Simulation summary

## gas-phase ion-pair formation e⁻ + TiCp(OH) → Ti(OH)⁺ + Cp⁻ + e⁻
PBE0-D3(BJ)//ωB97X-D3(BJ) results
remark: not checked against measurements; an electronic state is unsure
thermodynamic energy threshold E_thr at 0 K: 9.15 eV

## phosphosilicate glass (PSG) with P:Si = 1:8 (Si32P4O74 model), reaction Si-O + NH3 → Si-NH2 + H-O of one molecule with one Si-O bond, scissile bond 1.65 Å, one site picked for a low-lying TS, Si reaction center bound to 4 O, departing O bound to 1 P and 1 Si at 153° from the scissile bond
r2SCAN on r2SCAN+rVV10 geometries results
remark: barely checked against measurements; the glass is a bond-switching model; probably about 0.2 eV too low, to judge by coupled cluster on molecules; the highest of 2 saddles
E(TS) − E(free molecule) − E(empty glass): 0.67 eV
activation energy Ea from the lowest-energy pre-reaction state at the bond: 1.02 eV

## low-density a-InGaZnO4 model with ρ = 5.53 g·cm⁻³, Ga atom (bonded to 4 O at 1.83 to 1.90 Å) (the 3rd highest in coupling of 4 such), quenched sample no. 2, free of defects
r2SCAN with semicore states results
remark: such values missed their lab check; a learned potential made the glass
C_Q (e²qQ/h) of ⁷¹Ga: 14.8 MHz

## a-Si3N4 with 4.3 NH2/nm² and 4.3 NH/nm², WF6 adsorbed on a full inhibitor layer of acetic acid (bound by AcOH + NH2* → C2H3O2* + NH3; 4.3 per nm²), lateral cell area: 1.16 nm²
rev-vdW-DF2//r2SCAN+rVV10 results
remark: not checked against measurements; one patch of a glass that a learned potential made; the slab has a lower form
ΔE_ads for the molecularly adsorbed state (negative = stable): -0.37 eV

## Ti-doped polar orthorhombic ZrO2 (Pca2₁) with Ti on 6.25% of cation sites, in-plane lattice fixed to the polar phase's (001) plane at +2% biaxial strain, most stable orientation of this phase, one Zr30Ti2O64 special quasirandom structure
HSE06 on r2SCAN+rVV10 geometries results
remark: not checked against measurements
calculated Eg (counting any defect levels): 4.8 eV

## amorphous indium gallium zinc oxide with an atomic ratio of In:Ga:Zn = 4:2:3, In atom (bonded to 5 O; to 6 O without the defect; 2.72 Å from the defect) at an O vacancy (charge +2; the missing O was bonded to 2 In, 1 Ga and 1 Zn; nearest metals In at 2.0 Å, Zn at 2.3 Å, Ga at 2.3 Å, In at 2.7 Å and In at 3.4 Å)
r2SCAN results
remark: such values missed their lab check, which had only other elements; a learned potential made the glass; the structure isn't a minimum in HSE06
C_Q(¹¹⁵In): 302 MHz
quadrupolar asymmetry parameter ηQ: 0.33

## an isolated pair of neutral S and Kr atoms, lowest electronic state found, classical scattering by the repulsive part of the potential, by centre-of-mass energy
scalar-relativistic r2SCAN results
remark: not checked against measurements
transport cross section at 100 eV: 3.96 Å²
transport cross section at 300 eV: 2.32 Å²
transport cross section at 1000 eV: 1.11 Å²
transport cross section at 3000 eV: 0.524 Å²

## dissociation of adsorbed O3 into adsorbed O2 and O on Ni(111)
harmonic transition-state theory on optB88-vdW//rev-vdW-DF2 results
remark: the same calculation in rev-vdW-DF2 missed its lab check on barriers; it probably has a faster way to split; no saddle, as the path falls straight to the products
log10 of the reverse rate constant in s⁻¹ at 300 °C, per site at unit coverages: -12.8
log10 of the reaction probability per gas-surface collision at 300 °C: 0.0